Calculated properties

Formula & Space group & Functional & Colour CIELAB (L*) & Colour CIELAB (a*) & Colour CIELAB (b*) & Colour CIELAB (C*) \\
\hline
SnCaLi & P-6m2 & r²SCAN & 75 & -5 & -5 & 7 \\
Au4Y3Ge4 & Immm & r²SCAN & 77 & 0.00 & 0.00 & 0.00 \\
Ca7Ni4Si13 & P4/m & r²SCAN & 78 & -1 & 2 & 2 \\
La4B4Cl5 & C2/m & r²SCAN & 60 & -15 & 6 & 16 \\